First-principles data

Compound; System; Theory; Remark; Smallest interatomic distance between non-bonded adsorbate O and surface Ge atoms [Å]; Largest O-O bond length change, adsorbed minus free molecule [Å]
O3 on Ge(110) whose top Ge atoms each carry one H; intact molecule, surface coverage 0.74 nm^-2; r2SCAN+rVV10; "the gap nearly closes, so it's sensitive to the cell and method; at best metastable, as a reacted form is lower in r2SCAN+rVV10"; 2.89; 0.029